Task: estimate the LAK result for carbon at the boron position (CB) in hR24-WB3 (site fraction 1/24) (remark: doubtful: it includes the strain energy of another functional's geometry).
Answer: ΔE_sub 1.5 eV

Task: estimate the hybrid DFT (HSE06) result for Se substituting for B in CuBS2 [I-42d] (1 in 10) (remark: doubtful: it includes the strain energy of another functional's geometry).
Answer: ΔE_sub 4.3 eV

Q: What does rVV10 give for Hg substituting for Al (site 1 of 3) in WAl5 [P6322] (1 in 30) (remark: doubtful: it includes the strain energy of another functional's geometry)?
A: The ΔE_sub is 2.1 eV.

Task: estimate the MACE-MPA-0+D3(BJ) (machine-learned potential) result for bismuth at the tin position (BiSn) in ZrSnS2Se2 [P-1, no. 2] (site fraction 1/4).
Answer: ΔE_sub 0.6 eV

Q: What does DFT (r2SCAN) give for selenium at the oxygen position (SeO) (5-fold site) in Mg6ZrO8 [Fm-3m, no. 225] (site fraction 1/32)?
A: The ΔE_sub is 4.9 eV.

Task: estimate the PET-MAD-S 1.6 (machine-learned potential) result for aluminum at the tin position (AlSn) in SnHg3Se4 [I-42m, no. 121] (site fraction 1/4).
Answer: ΔE_sub -1.6 eV

Q: What does DFT (PBEsol) give for magnesium at the indium position (MgIn) in ScZr9In2 [P4/mmm, no. 123] (site fraction 1/8)?
A: The ΔE_sub is 1.2 eV.

Q: What does DFT (r2SCAN) give for vanadium at the titanium position in SnTiO3 [P-1, no. 2] (site fraction 1/6) (remark: doubtful: it includes the strain energy of another functional's geometry)?
A: The ΔE_sub is 2.2 eV.

Q: What does DFT (r2SCAN) give for Sc substituting for Mo (site 1 of 2) in δ-MoN [P63mc] (1 in 16) (remark: doubtful: a reported test of magnetic order or of stability may not show what is said of it)?
A: The ΔE_sub is -2.3 eV.

Q: What does DFT (PBEsol) give for aluminum at the beryllium position (AlBe) in NaLiBe2P2 [P-3m1, no. 164] (site fraction 1/8)?
A: The ΔE_sub is 0.9 eV.

Task: estimate the hybrid DFT (HSE06) result for silver at the strontium position (AgSr) in Sr2ZrTiO6 [C2/m, no. 12] (site fraction 1/6) (remark: doubtful: it includes the strain energy of another functional's geometry).
Answer: ΔE_sub 7.7 eV

Task: estimate the hybrid DFT (HSE06) result for barium at the lanthanum position (BaLa) in LaY2AlC [P2/m, no. 10] (site fraction 1/6).
Answer: ΔE_sub 2.0 eV

Q: What does vdW-DF2 give for mercury at the zinc position (HgZn) in CaMgZn2Al2 [P-3m1, no. 164] (site fraction 1/12) (remark: doubtful: it includes the strain energy of another functional's geometry)?
A: The ΔE_sub is -0.3 eV.

Q: What does vdW-DF2 give for lutetium at the tin position (LuSn) in rock-salt SnSe [Fm-3m, no. 225] (site fraction 1/16) (remark: doubtful)?
A: The ΔE_sub is -2.5 eV.

Task: estimate the r2SCAN+D3(BJ)-ATM result for iodine at the selenium position (ISe) (site 4 of 4) in InGa2TeSe2 [P1, no. 1] (site fraction 1/12) (remark: doubtful).
Answer: ΔE_sub 1.4 eV

Task: estimate the rev-vdW-DF2 result for Nb substituting for Hf (13-fold site) in Hf4RhZn [P4/mmm] (1 in 16) (remark: doubtful: it includes the strain energy of another functional's geometry).
Answer: ΔE_sub 0.6 eV